Computed values

Compound	Case	Method	Remark	(1+/0) CTL above the VBM [eV]	(1+/0) CTL below the CBM [eV]
monoclinic HfO₂	defect pair of Ba incorporated on the Hf sublattice and F incorporated on the O sublattice, on the O site with 3 Hf neighbours at a mean 2.08 Å, net spin 0 μB at charge +1 and 1 μB at charge 0	HISS	one charge is never the lowest (negative U); this method missed its lab check	2.04	4.53